Simulation summary

Task: estimate the DFT (PBEsol) result for Au5 Co1 In2 (space group Pm).
Answer: total magnetic moment per atom 0.16 μB per atom

Q: What does rVV10 give for S3 Sb2 (space group P-1)?
A: The harmonic average of the effective mass of holes over crystal directions is 1.798 m_e.

Q: What does DFT-LDA give for Ba3 Pd2 Zn4 (space group C2/m)?
A: The V/N is 24.8 A^3/atom.

Q: What does r2SCAN meta-GGA give for Mn substituting for Ru (next to 4 Al, 6 Ru and 4 Ta) in TaRu5Al4 (space group P4/mmm) (1 in 20)?
A: The lattice parameter a is 3.035 Å, the c lattice constant is 14.94 Å, the ⟨d_NN⟩ (dopant site, 14-fold coordination) is 2.792 Å and the change in average atomic volume is -0.569 %.

Task: estimate the optPBE-vdW result for neutral Mg_Ag in Ag2 Mg3 Y3 Zn1 (space group P31m) (periodic cell with 27 atoms).
Answer: D(E) averaged from about 0.4 eV below to about 0.4 eV above E_F 0.799 states/eV per atom

Q: What does r2SCAN meta-GGA give for the (110) Ba2 N3 P1 surface (space group Cmcm) (10.9 Å thick layer)?
A: The ionisation energy is 2.36 eV.

Task: estimate the HSE06 hybrid DFT result for neutral V_O (next to 1 Sc) in La3 O6 Sc1 (space group R-3) (40-atom cell, μ_i = μ_i(pure element)) (remark: doubtful: it includes the strain energy of another functional's geometry).
Answer: formation energy 6.70 eV

Task: estimate the optB86b-vdW result for Ag_Pd in CdI2-type PdTe2 (substituted fraction x = 1/9).
Answer: D(E) averaged from about 0.4 eV below to about 0.4 eV above E_F 0.507 states/eV per atom

Q: What does PBEsol+SOC give for neutral V_B in B2 Ba1 Ga2 O7 (space group Cmcm) (periodic cell with 24 atoms)?
A: The total magnetization of the cell is 2.999 μB, the maximum atom-resolved spin moment is 0.799 μB and the largest magnitude of the atomic orbital moment μ_L is 0.002 μB.

Q: What does HSE06 hybrid DFT give for Co1 Ge8 Pd2 (space group P-1)?
A: The calculated band gap is 0.00 eV.

Q: What does r2SCAN meta-GGA give for Hf2Ta3 (space group C2/m)?
A: The shortest interatomic contact is 2.842 Å.

Q: What does rev-vdW-DF2 give for Zn_Al in Al2 Ca2 Se5 (space group P-3m1) (substituted fraction x = 1/8)?
A: The energy of substitution is 1.18 eV.